Calculated properties

Q: What does LAK on r²SCAN geometries give for a Zn atom (bonded to 4 O; 2.54 Å from the defect) at interstitial H (charge -1; as a hydroxyl; nearest metals Zn at 2.5 Å, In at 2.7 Å, Zn at 2.7 Å, Ga at 3.0 Å and Zn at 3.2 Å) in a-InGaZnO4 at a low density of 5.24 g/cm³ (remark: such values missed their lab check; a learned potential made the glass; metals trap two of the electrons, and in HSE06 such forms are almost never as stable as charge +1; includes a lasting rearrangement of the glass)?
A: The electric quadrupole interaction constant C_Q(⁶⁷Zn) is -26.2 MHz.